Task: estimate the transition-state theory on ωB97M-V//r2SCAN+rVV10 with a CCSD(T) cluster correction result for the reaction GeH4(g) + Cl* → H* + GeH3Cl(g) (exchange with a surface group; the two bonds swap partners) at a surface Si atom on chlorine-covered silicon (001) 2×1 surface (slab model with a 2.36 nm² lateral cell) (remark: not checked against measurements).
Answer: log10(rate/s⁻¹) per free site from the gas at 1 Torr, 400 °C -9.6, log10(rate/s⁻¹) per free site from the gas at 1 Torr, 600 °C -6.7, log10(rate/s⁻¹) per free site from the gas at 1 Torr, 800 °C -4.8 and log10(rate/s⁻¹) per free site from the gas at 1 Torr, 1000 °C -3.4